Computed values

Crystal & Symmetry & Functional & Remark & Bulk modulus B [GPa] \\
\hline
FeMnSe$_{2}$ & P$\bar{4}$m2 & rVV10 & doubtful: the run may have ended in a false, metastable or unconverged electronic or spin state & 51 \\